First-principles data

1. wurtzite indium mononitride (space group P6₃mc, no. 186), Ti(In), charge +1: PBEsol (remark: from a small supercell, whose images affect the defect strongly) distance from Ti to N (the nearest N) 1.95 Å, distance from Ti to N (the 2nd to 4th nearest N) 1.97 Å
2. CH₃CH(CH₃)OH* → CH₃C(CH₃)OH* + H* on Ru(0001) with 3.1 Me-amd per nm², 1.59 nm² cell, Me-amd: N,N'-dimethylacetamidinate: harmonic transition-state theory on r2SCAN+rVV10//rev-vdW-DF2 (remark: the same calculation in rev-vdW-DF2 missed its lab check on clean surfaces' barriers; the barrier may be too high, as the path starts above the reactants' lowest state; may be too fast, as any rise to the separated fragments isn't counted) log10 of the forward rate constant in s⁻¹ (200 °C) -2.2, log10 of the forward rate constant in s⁻¹ (300 °C) 0.0, log10 of the forward rate constant in s⁻¹ (400 °C) 1.6, log10 of the reaction probability per collision from the gas (300 °C, if the layer doesn't block it) -12.1
3. reaction NiCp2(g) + SiH2I2(g) → NiSi(s) + 2 CpH(g) + I2(g): ωB97M-V with measured sublimation enthalpies and rev-vdW-DF2's formation energy of the solid (remark: this method missed its lab check) reaction enthalpy at 298 K -0.48 eV
4. amorphous In-Ga-Zn oxide (In:Ga:Zn = 2:3:1), Ga atom (bonded to 4 O; 3.71 Å from the defect) at an O vacancy (charge 0; the missing O was bonded to 2 In and 1 Ga; nearest metals Ga at 1.5 Å, In at 2.4 Å, In at 2.5 Å, Zn at 2.9 Å and Ga at 2.9 Å): r2SCAN (remark: such values missed their lab check; a learned potential made the glass) quadrupole coupling C_Q of ⁷¹Ga 20.1 MHz, field-gradient asymmetry η 0.28
5. ZnMgSe₂ (space group P4̄m2, no. 115), Cuᵢ, an ordered alloy, in the growth that favours it most, with chemical potentials relative to the elements of 0 eV for Cu: r2SCAN+rVV10 with HSE06 band edges + a hydrogenic model with r2SCAN's band mass (remark: a lower state may be missing; not checked against measurements) formation energy with Fermi level at valence band top (charge 0) 2.47 eV
6. wurtzite GaN with 4.17% Sr and 4.17% Ti on the cation sublattice, stress-free, one quasi-random Ga44Sr2Ti2N48 cell, lowest unconstrained path found for polarization reversal in 48 formula units: HSE06 on r2SCAN+rVV10 geometries theoretical band gap (at the transition state) 2.77 eV
7. reaction SiH3CH3* → CH3* + SiH3* on Ni-terminated δ-Ni2Si(100) (axes b < a < c) precovered with 2.9 PF3 per nm², 1.05 nm² cell: harmonic transition-state theory on rev-vdW-DF2 (remark: this method missed its lab check on clean surfaces' barriers; the barrier may be too high, as the path starts above the reactants' lowest state; the layer rearranges into a higher form than its reference, and a lower one may exist) log10 of the reaction probability per collision from the gas (300 °C, if the layer doesn't block it) -1.4
8. Mo(110), with half a layer of O in threefold hollows (2×1), then modified (added F: 7.2 per nm²), recoil ejection of F from the surface, kick along the outward normal to the F atom, which has 3 F-Mo bonds to the surface and lies 0.02 Å below the highest atom, 1.12 nm² cell at 0 K: r2SCAN molecular dynamics (remark: not checked against measurements) outward kinetic energy left to the F once it has escaped (estimated after a recoil of 5.287 eV) 0.20 eV, outward kinetic energy left to the F once it has escaped (estimated after a recoil of 7.117 eV) 2.08 eV
9. In-Ga-Zn oxide (amorphous, 3:1:1 metal atomic ratio), O atom (bonded to 2 In, 1 Ga and 2 Zn; 2.91 Å from the defect) at an O vacancy (charge 0; the missing O was bonded to 2 In and 2 Zn; nearest metals Zn at 1.4 Å, Zn at 1.5 Å, In at 2.4 Å, In at 2.6 Å and Zn at 3.6 Å): HSE06 on r2SCAN geometries (remark: such values missed their lab check; a learned potential made the glass) quadrupole coupling C_Q of ¹⁷O 2.79 MHz
10. Y-doped monoclinic ZrO₂ (P21/c) with Y on 12.5% of cation sites and charge-compensating vacancies on 3.12% of O sites, clamped to the polar phase's (001) plane at 0% biaxial strain, in its own lowest orientation, one quasi-random Zr28Y4O62 cell: r2SCAN+rVV10 (remark: not checked against measurements) theoretical band gap (counting any defect levels) 3.99 eV
11. niobium subnitride (space group P3̄1m, no. 162), vacancy-mediated Zn diffusion, on Nb's site, paired with a vacancy of Nb, rich limits set by the pure elements or spontaneous vacancies, ignoring other compounds: optB86b-vdW on r2SCAN geometries (remark: the same calculation in r2SCAN missed its lab check; diffusion in real samples may be far faster) activation energy of diffusion with equilibrium vacancies (Nb-rich) 5.95 eV, activation energy of diffusion with equilibrium vacancies (N-rich) 4.38 eV
12. GaN(0001) with θ(Cl) = 3/4 ML, 1 ML being one per top Ga, one impact of a neutral 50 eV Ar atom, incident along the normal, on a line that passes 1.42 Å from Cl 1.8 Å above the top and 0.16 Å from Ga 0.1 Å below the top, slab at 0 K: RPBE molecular dynamics (remark: not checked against measurements; one trajectory, not a mean) number of the slab's bonds left broken (between the atoms that remain, after relaxing) 8, number of new bonds in the slab (between the atoms that remain, after relaxing) 5
13. amorphous indium zinc oxide with an atomic In:Zn ratio of 5:1, O atom (of a hydroxyl; neighbours Zn at 2.17 Å (which has 5 O), In at 2.19 Å (5 O), In at 2.34 Å (6 O); H at 0.969 Å; 0.97 Å from the defect) at interstitial H (charge +1; as a hydroxyl; nearest metals Zn at 2.5 Å, In at 2.6 Å, In at 2.6 Å, In at 3.0 Å and Zn at 3.2 Å), 1 eV broadening, energy scale calibrated to ZnO's measured peak: r2SCAN with half a core hole (remark: not checked against measurements; a learned potential made the glass) peak cross-section of the O K-edge absorption (1st of 2 peaks) 1.14 Mb, peak cross-section of the O K-edge absorption (2nd of 2 peaks) 1.17 Mb
14. individual Os atom on an uncovered RuAl(110) substrate: rev-vdW-DF2 (remark: the same calculation in r2SCAN+rVV10 missed its lab check on barriers) hopping diffusion barrier in the easiest direction 1.096 eV
15. Si–Si bond scission in SiF₃-Si(SiH₃)(GeH₃)₂ (SiGe cluster model) by aqueous F⁻, 3 further explicit waters, etchant at 1 mol/L, an alternative to the lowest path found, associative path: ωB97M-V/SMD//B3LYP-D4 (remark: this method missed its lab check; rough, as a constrained structure stands in for a saddle) Gibbs energy barrier at 25 °C (largest rise from the reactants or any minimum reached first) 48.0 kJ/mol
16. In-Ga-Zn oxide (amorphous, 1:3:2 metal atomic ratio), O atom (bonded to 1 In, 1 Ga and 1 Zn; 2.67 Å from the defect) at an O vacancy holding one H (charge -1; as H on metal; the missing O was bonded to 2 Ga and 1 Zn; nearest metals Ga at 1.5 Å, Ga at 1.7 Å, Zn at 2.3 Å, Ga at 3.2 Å and Ga at 3.3 Å): LAK on r2SCAN geometries (remark: such values missed their lab check; a learned potential made the glass; metals trap two of the electrons, and in HSE06 such forms are almost never as stable as charge +1) quadrupole coupling C_Q of ¹⁷O 5.50 MHz
17. interstitial C near the interface of nitrided SiO2 on the polar faces of 4H-SiC, 5.6 Å into the amorphous SiO2 from interface 2, the C face, (000-1), of 4H-SiC against nitrided SiO2, bonded to 2 O + 1 Si at charge +2, bonded to 1 O + 2 Si at charge -2, Fermi level at the VBM of 4H-SiC, against graphite: HISS (remark: one site in one model; includes a wider rearrangement of the stack; its rebonding leaves an atom further out short of a bond; involves a charge that breaks a bond of the interface's own; the defect moves or rebonds away from this site; not converged with the cell's size; not checked against measurements) formation energy (charge -1) 7.41 eV
18. bare a-Al₂O₃, etch step (*Br)(*O)(*OH)2AlBr2 → the surface without it + AlBr3(g) (AlBr3 leaving; once the site has reacted with 3 HBr), at the Al that starts bonded to O at 1.86, O at 1.92, O at 1.96, Br at 2.42, Br at 2.60 and Br at 2.65 Å, whose 1.92 Å bond breaks, whose 1.86 Å bond breaks, whose 1.96 Å bond breaks, 1.11 nm² cell: r2SCAN+rVV10 (remark: one patch of a glass that a learned potential made) change in the cell's outward dipole (after the step, with any gaseous product gone, from the surface before the step) 0.86 e Å
19. In-Ga-Zn oxide (amorphous, 5:1:6 metal atomic ratio), 17 non-hydroxyl O atoms (those within 4 Å of the defect) at an O vacancy holding two H (charge 0; as one H on metal and a hydroxyl; the missing O was bonded to 2 In and 1 Ga; nearest metals Ga at 1.9 Å, In at 2.3 Å, In at 2.5 Å, Zn at 3.2 Å and Zn at 3.8 Å): r2SCAN (remark: not checked against measurements; a learned potential made the glass; it may ionize in a larger cell) mean initial-state O 1s binding-energy shift (relative to the same atoms without the defect) 0.06 eV
20. hafnium zirconate (space group Pc, no. 7), Mg(Hf)–W(Hf) pair, polar orthorhombic phase, Hf and Zr in alternate (001) planes, charge -1, spin 1/2, about C1 symmetry, nucleus: O with 1 W at 1.92 Å and 2 Zr at 2.11 to 2.19 Å, 1.92 Å from the atom with the most spin: HSE06 (remark: the sign means little, as η is near 1) quadrupole coupling eQVzz/h of ¹⁷O 2.44 MHz, field-gradient asymmetry η 0.96
21. reaction of H₂O₂ with InF₂(H₂O)–OIn(OH)₂(H₂O) (model compound for In₂O₃) in water that cleaves the In–O linkage but not the reagent's O–O bond, 3 further explicit waters, etchant at 1 mol/L, a path on which the metal first binds the new group: ωB97M-V/SMD//B3LYP-D4 (remark: this method missed its lab check; in ωB97M-V/SMD it lies below a neighboring minimum, so is no barrier from that side; includes the metal's uptake of water; the metal may hold too few waters; forms with a further bridge, which can be much lower, were left out) Gibbs energy of the second transition state relative to the separated reactants (H transfer, 25 °C) -70.9 kJ/mol
22. adsorbed CoH(PF₃)₄ on Co/Si-terminated CoSi₂(110): optB88-vdW//rev-vdW-DF2 (remark: the same calculation in rev-vdW-DF2 missed its lab check on binding energies) harmonic free energy of adsorption at 10 Pa (200 °C) 0.63 eV, harmonic free energy of adsorption at 10 Pa (300 °C) 0.90 eV, harmonic free energy of adsorption at 10 Pa (400 °C) 1.18 eV
23. H_i defect in amorphous In-Si-Zn oxide, cation ratio In:Si:Zn = 3:1:2, Fermi level at the conduction band minimum, against ½H2: HISS (remark: a learned potential made the glass; not checked against measurements) standard deviation over samples of the formation energy at the most stable site (charge +1) 0.12 eV, standard deviation over samples of the formation energy at the most stable site (charge -1, counting only the hydride at -1) 0.26 eV
24. amorphous indium zinc oxide with an atomic In:Zn ratio of 1:5, O atom (bonded to 1 In and 3 Zn; 2.97 Å from the defect) at two interstitial H from a split H2 (charge 0; as one H on metal and a hydroxyl; the metals nearest to either H are Zn at 1.7 Å, Zn at 1.7 Å, Zn at 2.3 Å, Zn at 2.4 Å and Zn at 2.6 Å): LAK on r2SCAN geometries (remark: such values missed their lab check; a learned potential made the glass) quadrupole coupling C_Q of ¹⁷O -2.21 MHz
25. In-Ga-Zn oxide (amorphous, 1:4:1 metal atomic ratio), O atom (bonded to 3 Ga; 2.10 Å from the defect) at an O vacancy holding one H (charge -1; as H on metal; the missing O was bonded to 3 Ga; nearest metals Ga at 1.7 Å, Ga at 1.7 Å, Ga at 1.7 Å, Ga at 3.5 Å and Ga at 3.7 Å): LAK on r2SCAN geometries (remark: such values missed their lab check; a learned potential made the glass; metals trap two of the electrons, and in HSE06 such forms are almost never as stable as charge +1) quadrupole coupling C_Q of ¹⁷O 5.89 MHz
26. IGZO (space group R3m, no. 160), substitutional vanadium impurity at the In site, ordered model, charge +1, 1 unpaired electron, no free-carrier scattering, 1e20 defects/cm³, averaged over directions: PBEsol (partly with r2SCAN force constants) + T-matrix and Boltzmann transport (remark: the same calculation in r2SCAN missed its lab check on dopants that give free carriers; leaves out scattering by the defect's spin or reorientation; the change in the bonds probably reaches beyond the atoms calculated; the real, disordered material conducts heat much less well; sensitive to a small gap between the defect's levels) lattice thermal conductivity at 300 K (with only the defect's mass change) 21.7 W/(m K)
27. amorphous gallium zinc oxide with an atomic Ga:Zn ratio of 1:1, O atom (of a hydroxyl; neighbours Ga at 1.90 Å (which has 5 O), Zn at 2.02 Å (4 O); H at 0.973 Å; 0.97 Å from the defect) at interstitial H (charge +1; as a hydroxyl; nearest metals Ga at 2.4 Å, Ga at 2.4 Å, Zn at 2.5 Å, Zn at 2.6 Å and Zn at 2.9 Å), 1 eV broadening, energy scale calibrated to ZnO's measured peak: LAK with a full core hole on r2SCAN geometries (remark: such values missed their lab check; a learned potential made the glass) onset of the O K-edge absorption (where the cross-section reaches 0.25 Mb) 533.68 eV, centroid of the O K-edge absorption (over 528 to 548 eV) 539.78 eV, peak energy of the O K-edge absorption (1st of 2 peaks) 535.7 eV, peak energy of the O K-edge absorption (2nd of 2 peaks) 539.5 eV
28. the reaction Ti(N(CH3)2)2Cl* → Ti(N(CH3)2)2* + Cl* on Si/Ti-terminated Ti5Si3(0001): r2SCAN+rVV10//rev-vdW-DF2 (remark: the same calculation in rev-vdW-DF2 missed its lab check; run without spin, with rev-vdW-DF2's change with spin added; the program warned about an electronic state) activation barrier from the adsorbed reactant 0.55 eV
29. α-cristobalite SiO2(101) with 4.9 single silanols per nm², reaction O-Si(NMe2)3* + NH3 → O-Si(NH2)(NMe2)2* + HNMe2 (co-reactant's ligand exchange; following O-H* + Si(NMe2)4 → O-Si(NMe2)3* + HNMe2; the grafted Si is bonded to one O of the surface), 1.63 nm² cell: r2SCAN+rVV10 (remark: charges from the smooth valence density) Bader charge of the reacting O atom at the transition state -1.55 e, Bader charge of the reacting Si atom at the transition state 3.09 e
30. aqueous cleavage of the Si-Sb bond of SiH2(OH)-SbH2 (a cluster model of antimony-doped silicon) by F⁻ with NH4⁺, 3 further explicit waters, etchant at 1 mol/L, its parts already together, associative path: PBE0-D3(BJ)/SMD//B3LYP-D4 (remark: this method missed its lab check; the change with temperature is unreliable; the vibrations don't confirm a saddle) log10 of the Eyring rate per bond in s⁻¹ (80 °C, 1 mol/L of preassociated etchant) 5.2
31. gas-phase dissociation BMe2(OPh)⁺ → BMe2⁺ + OPh: ωB97M-V//ωB97X-D3(BJ) (remark: not checked against measurements) dissociation energy at 0 K 2.69 eV
32. gaseous IrMe(CO)2, name: dicarbonyl(methyl)iridium: G0W0@ωB97X-D3(BJ)//ωB97X-D3(BJ) (remark: not checked against measurements) binding energy of occupied level 1 (counted from the highest, with levels of like energy grouped) 8.5 eV, binding energy of occupied level 2 (counted from the highest, with levels of like energy grouped) 9.2 eV, binding energy of occupied level 3 (counted from the highest, with levels of like energy grouped) 9.9 eV, binding energy of occupied level 4 (counted from the highest, with levels of like energy grouped) 10.2 eV, binding energy of occupied level 5 (counted from the highest, with levels of like energy grouped) 10.6 eV, binding energy of occupied level 6 (counted from the highest, with levels of like energy grouped) 13.9 eV